Simulation summary

| Formula | Method | Remark | Result |
|---|---|---|---|
| Mn adatom on Al(110) | r²SCAN+rVV10 | this method missed its lab check on barriers; the adatom is metastable, as it's lower once it enters or rearranges the surface | hopping barrier along the easiest diffusion direction 0.559 eV; activation energy for surface diffusion by hopping, second-lowest-barrier direction 1.226 eV; E_a for exchange with a surface atom 0.433 eV |
| a single Y adatom on Cu(111) | PBEsol | the same calculation in r2SCAN+rVV10 missed its lab check on barriers | hopping barrier along the easiest diffusion direction 0.020 eV |
| a single Pt adatom on Au(111) | r²SCAN+rVV10 | this method missed its lab check on barriers | hopping barrier along the easiest diffusion direction 0.168 eV |
| single Pb atom adsorbed on Ru(0001) with a monolayer of H in the fcc hollow sites | RPBE | the same calculation in r2SCAN+rVV10 missed its lab check on barriers | hopping barrier along the easiest diffusion direction 0.048 eV |
| Cr adatom on Ta(110) | PBEsol | the same calculation in r2SCAN+rVV10 missed its lab check on barriers | hopping barrier along the easiest diffusion direction 0.366 eV |